Calculated properties

Formula; Space group; Case; Theory; Remark; Result; experiment
Co₂B; I4/mcm; at 2.5 GPa; HSE06; -; calculated band gap 0.00 eV; Co2B (I4/mcm) at ambient pressure: band gap = 0 eV (a metal, no gap)
Mg3Cd3S4Se2; P3m1; -1.5% biaxial strain in the (0001) plane; PET-OMat-S (machine-learned potential); -; mean atomic volume 25.4 Å³ per atom; -
C₂₆H₈I₂F₁₄N₂O₄; P1̄; -; r²SCAN+D4; doubtful; hole effective mass (harmonic mean over directions) 4.865 m_0; -
Y₂ScZn₆Al₆; Fmmm; -2.4% uniaxial strain along [001]; r2SCAN; -; mean atomic volume 17.5 Å³ per atom; -
TaSbRh₆; P4/mmm; -; HSE06; -; mean atomic volume 14.6 Å³ per atom; -
LaAuO₃; Pm3̄m; -; vdW-DF-cx; -; lowest ω_opt(Γ) (< 0 if imaginary) -135.8 cm⁻¹; -
TlNiAlF₆; P312; -; PBEsol; -; mean atomic volume 15.2 Å³ per atom; -
LuMn₂Sn₂; I4/mmm; -; MACE-MPA-0 (machine-learned potential); not the ground state; formation energy from the elements -0.13 eV per atom; -
VMo₅Sn₂; P4̄m2; -; TM; -; D(E) averaged from about 0.2 eV below to about 0.2 eV above EF 0.585 states/eV per atom; -
KYbBr₃; Pm3̄m; -; r2SCAN; doubtful; hole effective mass (harmonic mean over directions) 1.359 m_0; -
Pt₄CoAl₅; P4/mmm; -; HSE06; -; "D(E) averaged from about 0.2 eV below to about 0.2 eV above EF 0.259 states/eV per atom; DOS spin polarization near EF 2.25 %; maximum local spin moment 1.446 Bohr magnetons"; -
Sr₄PbO₅; I4/mmm; -; SevenNet-l3i5 (machine-learned potential); -; mean atomic volume 17.8 Å³ per atom; -